DFT results

With r2SCAN+D3(BJ)-ATM, we obtain for the (100) surface of AlBAs2 [P-4m2] (16.4 Å film) a surface energy of 0.97 J/m².
Calculations on a (100)-oriented Cu$_3$Ni$_4$Ti surface [I4/mmm, tetragonal] (d$_{slab}$ = 7.3 Å) with HSE06 (remark: doubtful: it includes the strain energy of another functional's geometry) yield a surface energy of 1.92 J/m².
Calculations on a (100)-oriented GaScY surface [P4/nmm, tetragonal] (d$_{slab}$ = 12.7 Å) with r2SCAN yield a surface energy of 1.27 J/m².
Calculations on the (10-10) surface of Mg2PdGa3 [P63/mmc] (9.0 Å film) with r2SCAN yield a surface energy of 0.74 J/m².
With LDA, we obtain for the (101) surface of Ga-III [I4/mmm] (9.5 Å film) a surface energy of 0.59 J/m². Experimentally, Ga (Cmce) has a mean surface energy of 0.767 J/m² (283 to 293 K).
With PBEsol, we obtain for the (11-20) surface of La2Y3 [R-3m] (3.6 Å film) (remark: doubtful: the cells may differ in a second way, such as a distortion that only some of them made, so their differences needn't come from the stated change) a surface energy of 1.12 J/m².
With BLYP, we obtain for a (100)-oriented CrMo$_3$C$_4$ surface [Imm2, orthorhombic] (d$_{slab}$ = 7.1 Å) (remark: doubtful: it includes the strain energy of another functional's geometry) a surface energy of 2.75 J/m².
With LDA, we obtain for a (11$\bar{2}$0)-oriented Sc$_2$AsSe surface [R$\bar{3}$m, rhombohedral] (d$_{slab}$ = 9.5 Å) (remark: doubtful: it includes the strain energy of another functional's geometry) a surface energy of 1.33 J/m².
With PBEsol, we obtain for the (100) surface of CaAl2Se4 [I422] (3.7 Å film) a surface energy of 0.22 J/m².
With HSE06, we obtain for the (010) surface of Ca2VO4 [Pbam] (9.2 Å film) a surface energy of 1.34 J/m².
Calculations on the (11-20) surface of Sc2CS [P63/mmc] (8.5 Å film) with PBEsol yield a surface energy of 1.87 J/m².
Calculations on a (010)-oriented ordered Hf$_{0.5}$Ti$_{0.5}$N surface [Pmmn, orthorhombic] (d$_{slab}$ = 6.6 Å) with WC (remark: doubtful: it includes the strain energy of another functional's geometry) yield a surface energy of 1.69 J/m².
Calculations on the (110) surface of Sc4AuSe3 [P2/c] (9.8 Å film) with PBEsol yield a surface energy of 1.12 J/m².
With PBEsol, we obtain for a (100)-oriented AlInCu$_2$Se$_4$ surface [I$\bar{4}$2m, tetragonal] (d$_{slab}$ = 11.3 Å) a surface energy of 0.71 J/m².
Calculations on the (010) surface of MgZn2SSe2 [Imm2] (10.0 Å film) with r2SCAN yield a surface energy of 0.52 J/m².
Calculations on a (010)-oriented CdPb$_5$Se$_6$ surface [C2/m, monoclinic] (d$_{slab}$ = 12.8 Å) with MACE-MPA-0 (machine-learned potential) yield a surface energy of 0.24 J/m².
With LDA, we obtain for a (11$\bar{2}$0)-oriented MgCa$_2$S$_3$ surface [P$\bar{3}$m1, trigonal] (d$_{slab}$ = 9.7 Å) (remark: doubtful: it includes the strain energy of another functional's geometry) a surface energy of 1.14 J/m².
With r2SCAN+SOC, we obtain for a (101)-oriented W$_6$Ta surface [I4/mmm, tetragonal] (d$_{slab}$ = 9.4 Å) a surface energy of 4.22 J/m².
With HISS, we obtain for a (010)-oriented Hf$_2$N$_2$O surface [P2$_1$/m, monoclinic] (d$_{slab}$ = 3.4 Å) (remark: doubtful: it includes the strain energy of another functional's geometry) a surface energy of 1.48 J/m².
Calculations on a (110)-oriented Ag$_3$Pd$_5$ surface [Fmmm, orthorhombic] (d$_{slab}$ = 11.4 Å) with EAM (force field) yield a surface energy of 1.26 J/m².
Calculations on a (10$\bar{1}$1)-oriented Mg$_2$SrP$_2$O$_8$ surface [P$\bar{3}$, trigonal] (d$_{slab}$ = 7.8 Å) with PBEsol yield a surface energy of 0.44 J/m².
Calculations on a (010)-oriented Ag$_2$CaBa$_2$S$_4$ surface [C2/m, monoclinic] (d$_{slab}$ = 4.0 Å) with HSE12 (remark: doubtful: it includes the strain energy of another functional's geometry) yield a surface energy of 0.44 J/m².
Calculations on a (11$\bar{2}$0)-oriented TiZrHf$_2$N$_4$ surface [R$\bar{3}$m, rhombohedral] (d$_{slab}$ = 6.3 Å) with rev-vdW-DF2 (remark: doubtful: it includes the strain energy of another functional's geometry) yield a surface energy of 3.10 J/m².
With WC, we obtain for a (100)-oriented Ga$_2$In$_2$Mg$_7$ surface [C2/m, monoclinic] (d$_{slab}$ = 10.3 Å) (remark: doubtful: it includes the strain energy of another functional's geometry) a surface energy of 0.83 J/m².
With PET-OMat-S (machine-learned potential), we obtain for a (11$\bar{2}$0)-oriented Nb$_2$TaTiC$_3$ surface [R3m, rhombohedral] (d$_{slab}$ = 6.2 Å) a surface energy of 3.01 J/m².
Calculations on a (11$\bar{2}$0)-oriented Sn$_2$Pd$_4$ScY surface [R$\bar{3}$m, rhombohedral] (d$_{slab}$ = 6.9 Å) with PET-OMAD-S (machine-learned potential) yield a surface energy of 1.13 J/m².
Calculations on a (10$\bar{1}$1)-oriented Al$_2$Nb$_2$Ti$_3$ surface [R$\bar{3}$m, rhombohedral] (d$_{slab}$ = 7.6 Å) with PBEsol yield a surface energy of 2.34 J/m².
With r2SCAN, we obtain for the (110) surface of TiV4Pt5 [P4/mmm] (7.6 Å film) a surface energy of 2.73 J/m².
With vdW-DF3-opt2, we obtain for the (001) surface of TiTa2W2Mo4 [C2/m] (13.4 Å film) (remark: doubtful: it includes the strain energy of another functional's geometry) a surface energy of 3.01 J/m².
With r2SCAN, we obtain for a (110)-oriented In$_2$SbTe surface [P4/mmm, tetragonal] (d$_{slab}$ = 6.1 Å) a surface energy of 0.23 J/m².
With LDA, we obtain for a (11$\bar{2}$0)-oriented HfBe$_2$ surface [P6/mmm, hexagonal] (d$_{slab}$ = 5.6 Å) (remark: doubtful: it includes the strain energy of another functional's geometry) a surface energy of 2.73 J/m².
With HSE12, we obtain for a (101)-oriented AlCuSe$_2$ surface [P4$_2$/m, tetragonal] (d$_{slab}$ = 4.2 Å) (remark: doubtful: it includes the strain energy of another functional's geometry) a surface energy of 0.39 J/m².